Computed values

DFT-PBE run on calcite-type NaNO3, -2% equibiaxial strain in (0001) finished: lowest zone-center optical phonon frequency (negative if imaginary) = 70.04 1/cm, average high-frequency dielectric constant = 2.222, long-wavelength index of refraction (isotropic average) = 1.491, optical anisotropy Δn (ne − no) = -0.226; vs expt.: unstrained NaNO3 (nitratine, R-3c): refractive index = 1.5 (at 589 nm, mean refractive index); unstrained NaNO3 (nitratite, R-3c): size of the birefringence = 0.251 (at 589 nm, uniaxial negative)
vdW-DF-cx run on NiCuZn2 (Pmmm), +2.4% biaxial strain in the (010) plane finished: lowest zone-center optical phonon frequency (negative if imaginary) = 160.2 1/cm
PET-OMat-S (machine-learned potential) run on GaTe, 2D form, biaxial in-plane strain ε = -0.75% finished: lowest zone-center optical phonon frequency (negative if imaginary) = 42.51 1/cm
DFT-PBE run on AgSbSeTe (P3m1), -1% equibiaxial strain in (0001) finished: lowest zone-center optical phonon frequency (negative if imaginary) = 45.34 1/cm
DFT-PBE run on Sr2PbHf3O9 (P4/mmm) finished: lowest zone-center optical phonon frequency (negative if imaginary) = -79.52 1/cm
DFT-PBEsol run on MgGeN2 (P3m1), +0.5% equibiaxial strain in (0001) finished: lowest zone-center optical phonon frequency (negative if imaginary) = 155.8 1/cm
MACE-MPA-0 (machine-learned potential) run on L12 AlFe3 (Pm-3m) finished: lowest zone-center optical phonon frequency (negative if imaginary) = 176.4 1/cm
DFT (r2SCAN) run on SrTiO3 (Amm2) finished: lowest zone-center optical phonon frequency (negative if imaginary) = -33.33 1/cm, average high-frequency dielectric constant = 5.504, long-wavelength index of refraction (isotropic average) = 2.346; vs expt.: SrTiO3 (Pm-3m): electronic permittivity = 6.2 (from n squared), refractive index = 2.41 (visible light)
DFT-PBEsol run on NbN (P6_3/mmc), same cell size and shape as HfN finished: lowest zone-center optical phonon frequency (negative if imaginary) = 113.7 1/cm
DFT-PBEsol run on Ga2AlP3 (I-4m2), -0.75% equibiaxial strain in (001) finished: lowest zone-center optical phonon frequency (negative if imaginary) = 92.99 1/cm
DFT-PBE run on NiPdSi (F-43m) finished: lowest zone-center optical phonon frequency (negative if imaginary) = 204.8 1/cm
DFT (r2SCAN) run on SnZrO3 (Pm-3m), at 5 GPa finished: lowest zone-center optical phonon frequency (negative if imaginary) = -204.5 1/cm
DFT-PBE run on 2H-SiC, +3% biaxial strain in (0001), no Poisson relaxation finished: lowest zone-center optical phonon frequency (negative if imaginary) = 257.3 1/cm, average high-frequency dielectric constant = 7.226; vs expt.: unstrained SiC (2H, P63mc): electronic permittivity = 6.84 (along c)
DFT (LDA) run on AlN (P63/mmc) finished: lowest zone-center optical phonon frequency (negative if imaginary) = 207.6 1/cm, average high-frequency dielectric constant = 5.226, long-wavelength index of refraction (isotropic average) = 2.286, optical anisotropy Δn (ne − no) = 0.046; vs expt.: AlN (P63mc): electronic permittivity = 4.6, refractive index = 2.15 (infrared)
rigid-ion Morse (force field) run on MgZn2O3 (P3m1) finished: lowest zone-center optical phonon frequency (negative if imaginary) = 81.38 1/cm
DFT-PBEsol run on AuScZn2 (Fm-3m) finished: lowest zone-center optical phonon frequency (negative if imaginary) = 115.8 1/cm